Calculated properties

When Sn2GeCuSe4 [Pm] is calculated with hybrid DFT (HSE06), the density of states within about 0.2 eV of the Fermi level is 0.303 states/eV per atom.
When Pb2Co2Ir2ZrHf [P-4m2] is calculated with MGGAC, the density of states within about 0.2 eV of the Fermi level is 0.096 states/eV per atom, the spin polarisation near the Fermi level is 19.33 % and the largest spin moment on one atom is 1.758 μB.